Ti2Fe2H in Pmma was studied in r2SCAN, where its formation energy equals -0.2 eV/atom.
Within r2SCAN+rVV10, the rubidium technetium fluoride RbTcF5 in C2/c, no. 15 is found to have a formation energy of -2.7 eV/atom.
Within r2SCAN+rVV10, CrF2 in P21/c is found to have a formation energy of -2.7 eV/atom. In experiments on it, the formation enthalpy is -754 kJ/mol, or -2.6 eV/atom (monoclinic).
the lithium nickel titanium oxide Li2NiTiO4 in Imma, no. 74 was studied in r2SCAN+U, where its formation energy equals -2.4 eV/atom.
Within r2SCAN, BaNi3As3 in Pm-3 is found to have a formation energy of -0.6 eV/atom.
Within PBE, the beryllium indium fluoride Be2InF7 in C2, no. 5 is found to have a formation energy of -2.9 eV/atom.
the Mo-Re-Al compound MoRe3Al4 in P4mm, no. 99 was studied in PBE, where its formation energy equals -0.3 eV/atom.
Within PBE, Na9(N3)I8 in P-31m, no. 162 is found to have a formation energy of -1.0 eV/atom.
Within r2SCAN+rVV10, Sn16ICl8F55 in P4mm, no. 99 is found to have a formation energy of -2.4 eV/atom.
Within r2SCAN, Fe2UO6 in C2/m is found to have a formation energy of -2.3 eV/atom.
Within r2SCAN, Chevrel-phase Mo3Te4 is found to have a formation energy of -0.3 eV/atom.
the aluminum tungsten oxide AlWO4 in C2/m, no. 12 was studied in r2SCAN, where its formation energy equals -2.7 eV/atom.
VCl4 (vanadium tetrachloride) in P2/c, no. 13 was studied in r2SCAN+rVV10, where its formation energy equals -1.5 eV/atom.
Within r2SCAN+rVV10, the calcium manganese selenide Ca4MnSe5 in R-3m, no. 166 is found to have a formation energy of -2.0 eV/atom.
Li2InGa in P63/mmc was studied in r2SCAN, where its formation energy equals -0.3 eV/atom.
TlSbSe2 in P-1 was studied in r2SCAN, where its formation energy equals -0.4 eV/atom.